DFT results

Within PET-OMat-S (machine-learned potential), a neutral carbon vacancy (site 2 of 3) in C5Sc8 [No. 12] (26-atom supercell, Sc-rich conditions) is found to have a defect formation energy of 0.07 eV.